DFT results

| Compound | Symmetry | Method | Energy above the convex hull [meV atom⁻¹] | Cohesive energy E_c [eV atom⁻¹] | ρ_calc [g/cm3] |
|---|---|---|---|---|---|
| Na3AlO3 | P21/c, #14 | r2SCAN | 25 | 4.40 | 2.63 |